Computed values

Ti2AlN [P63/mmc], H migration by the interstitial mechanism, no tunneling, in the slowest direction, along [001] by RPBE + harmonic transition-state theory on rescaled r²SCAN geometries and vibrations (remark: not checked against measurements) => base-10 logarithm of the diffusivity D (m²/s) at 100 °C -43.7, base-10 logarithm of the diffusivity D (m²/s) at 400 °C -26.4, base-10 logarithm of the diffusivity D (m²/s) at 800 °C -18.5, Arrhenius activation energy Ea of diffusion at 400 °C 2.85 eV, common logarithm of the diffusion frequency factor D₀ in m²/s at 400 °C -5.1
β-Ga2O3, (O_i–Ti_Ga) defect complex, in its lowest form at each charge by DFT-HSE06 (remark: not checked against measurements) => hydrostatic strain-induced shift in formation energy for charge state q = -1 at ΔV/V = -1.5%, with EF at the valence band maximum 210 meV, hydrostatic strain-induced shift in formation energy for charge state q = -1 at ΔV/V = +1.5%, with EF at the valence band maximum -205 meV, change in defect formation energy at +2% biaxial strain in the (001) plane for charge state -1, with the Fermi level at the VBM -500 meV, change in defect formation energy at -1% strain under uniaxial stress along [100], charge state -1, Fermi level at the VBM 22 meV, change in defect formation energy at +1% strain under uniaxial stress along [100], charge state -1, Fermi level at the VBM -24 meV
the gas-phase dissociative electron attachment e⁻ + SiF4 → SiF3 + F⁻ by r²SCAN-D4//ωB97X-D3(BJ) (remark: not checked against measurements) => 0 K thermochemical threshold energy 3.56 eV
gas-phase reaction Ni(triaz)2 → Ni(triaz) + triaz, triaz: 1,3-diisopropyltriazenido by r²SCAN-D4//PBE0-D3(BJ) (remark: not checked against measurements; a ground state's spin is unsure; the program warned about an electronic state) => bond strength as the dissociation enthalpy at T = 298 K 338.4 kJ mol⁻¹
SiO2 on (110)-oriented Si0.75Ge0.25 strained to match the silicon lattice, Si atom (bonded to 1 H at 1.47 Å, 2 O at 1.62 to 1.63 Å and 1 Si at 2.33 Å; 1.4 Å into the amorphous SiO2 from the interface) in a stack by r²SCAN ΔSCF on HSE06 geometries (remark: atoms' shifts narrowly missed their lab check; one small model of the interface; the frozen core made Si's shifts 12% too large in test molecules; includes this model's interface dipole) => Si 2p chemical shift from the average binding energy in the bulk-like region of the Si0.75Ge0.25 1.97 eV
Ru–Pt pair (neutral atoms, isolated), lowest electronic state found, head-on collision, by centre-of-mass energy by scalar-relativistic ωB97M-V (remark: not checked against measurements) => closest-approach distance at 300 eV 0.963 angstrom, closest-approach distance at 1000 eV 0.734 angstrom, closest-approach distance at 3000 eV 0.538 angstrom
gas-phase dissociative ionization e⁻ + MgEtCl → MgCl + C2H5⁺ + 2 e⁻ by CCSD(T)//ωB97X-D3(BJ) (remark: not checked against measurements) => 0 K thermochemical threshold energy 10.54 eV
reaction TaH2F3(g) → TaHF3(g) + H(g) by r²SCAN-D4//ωB97X-D3(BJ) (remark: not checked against measurements) => bond dissociation energy D_0 2.83 eV
amorphous Ga-Zn oxide (Ga:Zn = 1:1), O atom (bonded to 2 Ga and 2 Zn at 1.85 to 2.12 Å), defect-free, quenched sample 2 by r²SCAN with semicore states (remark: such values missed their lab check; a learned potential made the glass) => C_Q(¹⁷O) 2.27 MHz
H/Si(001)-(2×1) with rebonded SB-type steps, reaction PH3(g) + H* → PH2* + H2(g) (exchange with a surface group; the two bonds swap partners) at a surface Si atom that is rebonded to a step, 4.73 nm² cell by transition-state theory on r²SCAN+rVV10 (remark: not checked against measurements) => log10 of the reaction rate per free site in s⁻¹ from the gas at 1 Torr and 400 °C -11.2, log10 of the reaction rate per free site in s⁻¹ from the gas at 1 Torr and 600 °C -7.9, log10 of the reaction rate per free site in s⁻¹ from the gas at 1 Torr and 800 °C -5.8, log10 of the reaction rate per free site in s⁻¹ from the gas at 1 Torr and 1000 °C -4.3, log₁₀ of the first-order rate constant for reaction from the adsorbed state, in s⁻¹, at 400 °C -3.3
amorphous InGaZnO4 of low density (5.53 g/cm³), In atom (bonded to 5 O and 1 H; to 5 O without the defect; 2.06 Å from the defect) at interstitial H (charge -1; as H on metal; nearest metals In at 1.8 Å, In at 2.1 Å, Zn at 2.9 Å, In at 3.4 Å and In at 3.5 Å) by DFT-r2SCAN (remark: not checked against measurements; a learned potential made the glass; usually not the lowest form at this charge; without the cell's charged background, about 0.2 eV higher per unit of positive charge; with the core hole its sign may differ) => ΔEB(In 1s, initial state) with respect to the pristine-film In average -0.42 eV, In 1s binding energy shift without final-state effects, relative to the same atom in the absence of the defect -0.18 eV
a-Si:H with 10 at.% H (H12Si108 model), reaction Si-H + HF → Si-F + H2 of one molecule with one Si-H bond, at one 1.49 Å bond picked as typical, with the attacked Si bonded to 2 H and 2 Si, and the leaving H to 1 Si, at the transition state by r²SCAN+rVV10 (remark: a learned potential made the glass) => Bader atomic charge Q of the attacked silicon centre 1.14 e, net Bader charge on the departing H -0.49 e, Bader charge q of the F from the incoming molecule -0.78 e, atoms-in-molecules (AIM) net charge of the transferred hydrogen 0.44 e
gas-phase reaction Si5H12 + H2O → Si(SiH3)3(OH) + SiH4 by ωB97M-V//PBE0-D3(BJ) (remark: not checked against measurements) => 298 K reaction enthalpy -49.3 kJ mol⁻¹, Gibbs free energy change of the reaction at 298 K and 1 bar -52 kJ mol⁻¹, Gibbs free energy change of the reaction at 500 K and 1 bar -57 kJ mol⁻¹, Gibbs free energy change of the reaction at 700 K and 1 bar -61 kJ mol⁻¹
electron-impact fragmentation of SnF2Cl gas into the cation SnFCl⁺ and the atomic anion F⁻ by PBE0-D3(BJ)//ωB97X-D3(BJ) (remark: not checked against measurements) => 0 K thermochemical threshold energy 9.82 eV
one Sb atom on free-standing pristine graphene, where it lands by r²SCAN+rVV10 => q_Bader(Sb) 0.02 e, Hirshfeld spin population of Sb, N↑ − N↓ 2.87 μB, total spin magnetic moment 3 μB, minimum Sb–C distance 3.89 angstrom
polar orthorhombic (Pca21) Hf0.5Zr0.5O2 with Gd on 6.25% of the cation sites and compensating vacancies on 1.56% of the O sites, (111) film at -3% biaxial strain, one quasi-random Hf15Zr15Gd2O63 cell, single domain, axis 1 the long one and 3 along the polarization as counted from fluorite by DFT (LDA) (remark: not checked against measurements) => piezoelectric tensor element e33 -2.90 C/m², piezoelectric tensor element e31 -0.08 C/m², piezoelectric tensor element e32 -2.05 C/m², piezoelectric tensor element e15 0.11 C/m², piezoelectric tensor element e24 1.00 C/m²
gaseous B(SiH3), name: (silyl)boron by r²SCAN-D4//ωB97X-D3(BJ) (remark: not checked against measurements; a structure keeps a stray imaginary mode) => VIE 8.31 eV, first adiabatic ionization energy 8.14 eV, E(neutral) − E(anion) with both at the neutral equilibrium geometry 0.98 eV, adiabatic EA 1.16 eV
a-In–Ga–Zn–O with cation ratio In:Ga:Zn = 2:1:2, O atom (bonded to 1 In and 3 Zn; 3.12 Å from the defect) at an O vacancy holding one H (charge +1; as H on metal; the missing O was bonded to 1 In, 1 Ga and 2 Zn; nearest metals Zn at 2.0 Å, Zn at 2.0 Å, Ga at 2.2 Å, In at 2.9 Å and Zn at 3.1 Å) by HSE06 on r²SCAN geometries (remark: such values missed their lab check; a learned potential made the glass; includes a lasting rearrangement of the glass) => C_Q(¹⁷O) -1.53 MHz
Rh [Fm-3m], As_Rh center by LAK + defect scattering theory => residual resistivity increase per at.% of defects, dilute limit 3.71 μΩ cm per at.%
amorphous In-Ga oxide (In:Ga = 1:2), O atom (bonded to 2 In and 2 Ga; 3.50 Å from the defect) at interstitial H (charge -1; as H on metal; nearest metals Ga at 1.5 Å, In at 3.0 Å, In at 3.0 Å, Ga at 3.1 Å and Ga at 3.2 Å) by DFT-r2SCAN (remark: such values missed their lab check; a learned potential made the glass; usually not the lowest form at this charge) => C_Q(¹⁷O) -2.97 MHz, quadrupole asymmetry parameter η 0.61
BN [F-43m], F_N center, charge +1, 1 unpaired electron, no free-carrier scattering, 1e20 defects/cm³ by r²SCAN + T-matrix and Boltzmann transport (remark: this method missed its lab check on dopants that give free carriers; leaves out scattering by the defect's spin or reorientation; rough, as an atom is too loosely held to be harmonic) => lattice thermal conductivity κL at 300 K in the mass-only approximation for defect scattering 764 W m⁻¹ K⁻¹
the first transition state in the aqueous cleavage of the Si-O bond of Si(OH)2F-OH by HF with H3O⁺, 3 further explicit waters, etchant at 1 mol/L, its parts already together, associative path; at this point: Si-F forms and H transfer by ωB97M-V/SMD//B3LYP-D4 => Wiberg bond index (WBI) for the Si-O bond to the departing group 0.77, IAO net charge q(Si) of the central atom 1.98 e, q_IAO(leaving O) -0.90 e, WBI(Si–F, forming) 0.19
wurtzite AlN with Lu on 8.33% of the cation sites, (0001) film at +1% biaxial strain, one quasi-random Al44Lu4N48 cell by r²SCAN+rVV10 (remark: not checked against measurements) => basal-plane static dielectric constant at fixed strain 8.35, clamped static relative permittivity along the c axis 10.21
amorphous HfO2 with 6.7 OH per nm², reaction O-H* + Ru(C6H6)(chd) → O-Ru(chd)(C6H6·H)* (Ru(C6H6)(chd) = (benzene)(1,3-cyclohexadiene)ruthenium), 1.19 nm² cell by optB88-vdW//r²SCAN+rVV10 (remark: r2SCAN+rVV10 missed its lab check on barriers; a lower path may exist; one patch of a glass that a learned potential made) => ETS − EIS, with the adsorbed state as initial state (IS) 1.81 eV, ETS − E(separated reactants) 0.47 eV
SiF4(ads) on Si0.5Ge0.5(100)-(2×1)-Cl, with two Cl per dimer, one on each atom, coverage 0.82 per nm², intact by r²SCAN+rVV10 (remark: one random arrangement of the alloy) => q_ads (Bader, net) -0.02 e, change in vacuum level on adsorption 0.05 eV
NH2/NH-terminated amorphous Si3N4 (4.3 NH2/nm², 4.3 NH/nm²), imidazole adsorbed, 1.16 nm² cell by transition-state theory on HSE06-D3(BJ)//r²SCAN+rVV10 (remark: not checked against measurements; one patch of a glass that a learned potential made; the slab has a lower form) => Arrhenius desorption activation energy of the intact molecule at 250 °C 0.91 eV, log10 of the rate coefficient for molecular desorption in s⁻¹ at 150 °C 6.2, log10 of the rate coefficient for molecular desorption in s⁻¹ at 250 °C 8.3, log10 of the rate coefficient for molecular desorption in s⁻¹ at 350 °C 9.7, log10 of the rate coefficient for molecular desorption in s⁻¹ at 450 °C 10.7
dissociation of adsorbed SiCl2F into SiCl2* and F* on Si-terminated Mo3Si(110) by RPBE//rev-vdW-DF2 => forward barrier Ea,fwd, referenced to the adsorbed reactant 0.59 eV
reaction HfH3Cl(g) → HfH2Cl(g) + H(g) by CCSD(T)//ωB97X-D3(BJ) (remark: not checked against measurements) => bond dissociation energy D_0 3.34 eV
interstitial hydrogen in amorphous indium gallium oxide (In:Ga = 1:1), charge -1, with H bonded to Ga at 1.69 Å, In at 2.03 Å, and 2.48 Å from the nearest O by DFT-r2SCAN (remark: a learned potential made the glass; this method's wavenumbers just missed their lab check) => largest harmonic wavenumber of the hydrogen vibrations 1571 cm-1, net Bader charge of H -0.49 e
CH2C(C)C on the (10-15) surface of ruthenium by r²SCAN+rVV10//rev-vdW-DF2 (remark: the same calculation in rev-vdW-DF2 missed its lab check) => formation energy referenced to gas-phase CH4 and H2 4.24 eV
single F-for-O substitution in an amorphous oxide with cation composition In:Ga:Zn = 4:2:3, at an O site originally bonded to In at 2.07 Å, In at 2.10 Å, In at 2.17 Å by HISS (remark: a learned potential made the glass; not checked against measurements; one site in one model; the ion has left its site, so it's more like an interstitial near a neutral vacancy) => (+/-) defect level below the bottom of the conduction band -0.63 eV
NF3 on Mo(110) precovered with 0.5 ML O in threefold hollow sites, (2×1) cell, coverage 0.89 per nm², intact by r²SCAN+rVV10 (remark: at best metastable, as a reacted form is lower in r2SCAN+rVV10) => E_def(surface) 0.02 eV, adsorbate preparation energy 0.01 eV, interaction energy of the deformed adsorbate and surface -0.35 eV, adsorption energy contribution from nonlocal vdW correlation -0.23 eV, zero-point energy change upon adsorption (ΔZPE) 0.02 eV, highest normal-mode wavenumber of the adsorbate in the harmonic approximation 1022 cm-1